Calculations on Ba3In2Sn2Br2 (P63/mmc) with PBEsol yield a shear modulus of 17 GPa and an E of 43 GPa.

With r2SCAN, we obtain for orthorhombic VO2 (vanadium(IV) oxide) (Pbca) an E(lowest non-FM order) − E(FM) of 25 meV per magnetic atom.

Calculations on In3Ga3As2Se6 (P2) with r²SCAN+rVV10 yield a calculated energy band gap of 0.78 eV.

With r2SCAN, we obtain for PrIrH6 (R-3m) a mean atomic volume of 9.2 Å³/atom.

Calculations on triclinic Pt4As8H (P1) (spin-unpolarized) with r2SCAN yield a mean atomic volume of 17.4 Å³/atom.

With r²SCAN+rVV10, we obtain for a (110)-oriented tetragonal AlIr2TaSb2 surface (I-42d) a work function φ of 4.54 eV.

With r2SCAN, we obtain for orthorhombic AcRbSiO4 (Pnma) a heat of formation of -3.18 eV atom⁻¹.

With r²SCAN+rVV10, we obtain for trigonal CsHf12B16Bi7 (P3m1) a bulk modulus B_0 of 58 GPa.

With r²SCAN+rVV10, we obtain for tetragonal Be3BaNaAs3 (P4/nmm) a shear modulus of 41 GPa and an E of 100 GPa.

Calculations on triclinic W4Bi8PbBa11O36 (P1) with r2SCAN yield a heat of formation of -2.33 eV atom⁻¹.

Calculations on BaCu4Se3 (Cmcm) with r2SCAN yield a mean atomic volume of 20.0 Å³/atom.

With r²SCAN+rVV10, we obtain for monoclinic SnFe8Se18 (P2_1) a mean atomic volume of 17.4 Å³/atom.

With r²SCAN+rVV10, we obtain for orthorhombic Sn3CuNi2Zr3 (Imm2) a shear modulus of 77 GPa and an E of 193 GPa.

Calculations on monoclinic AlGa2InHg2S8 (P2) with HSE06+D3 yield a net spin moment of 0.00 μ_B/atom.

Calculations on triclinic Bi3Pt4Sb5 (P-1) with r2SCAN yield a heat of formation of -0.42 eV atom⁻¹.

Calculations on Bi2S3 (Pnma) with the study of doping limits (r²SCAN+rVV10, against HSE06's band edges) yield an upper limit of the Fermi level under n-type doping, measured down from the CBM of 0.11 eV and a p-type Fermi level limit above E_v of 0.58 eV.